Zr4Au3In (space group P4/mmm) by r²SCAN -> mean Bader basin volume (Zr) 15.7 Å³, mean Bader basin volume (Au) 25.2 Å³, mean Bader basin volume (In) 23.1 Å³
CsRbTiTe3 (space group C2/m) by r²SCAN+rVV10 -> mean Bader basin volume (Cs) 42.1 Å³, mean Bader basin volume (Rb) 30.8 Å³, mean Bader basin volume (Ti) 12.7 Å³, mean Bader basin volume (Te) 57.4 Å³
orthorhombic CaCo₂Si₃ (space group Cmcm, No. 63) by r²SCAN -> mean Bader basin volume (Ca) 13.1 Å³, mean Bader basin volume (Co) 13.3 Å³, mean Bader basin volume (Si) 15.2 Å³
tetragonal bismuth oxysulphide (space group I4/mmm, No. 139) by r²SCAN -> mean Bader basin volume (Bi) 18.4 Å³, mean Bader basin volume (O) 12.1 Å³, mean Bader basin volume (S) 27.5 Å³
triclinic C₇H₁₁O₁₅S₂Sc₃ (space group P-1, No. 2) by r²SCAN+rVV10 -> mean Bader basin volume (Sc) 8.5 Å³, mean Bader basin volume (H) 3.0 Å³, mean Bader basin volume (C) 9.2 Å³, mean Bader basin volume (O) 16.6 Å³, mean Bader basin volume (S) 5.1 Å³
NiTeF6 (space group R-3) by r²SCAN+U -> mean Bader basin volume (Ni) 8.8 Å³, mean Bader basin volume (Te) 13.1 Å³, mean Bader basin volume (F) 15.0 Å³
orthorhombic TlMgGaF₆ (space group Imma, No. 74) by r²SCAN -> mean Bader basin volume (Tl) 33.6 Å³, mean Bader basin volume (Mg) 4.4 Å³, mean Bader basin volume (Ga) 6.3 Å³, mean Bader basin volume (F) 14.5 Å³
TaV2B6 (space group P6/mmm) by r²SCAN -> mean Bader basin volume (Ta) 10.8 Å³, mean Bader basin volume (V) 8.3 Å³, mean Bader basin volume (B) 7.9 Å³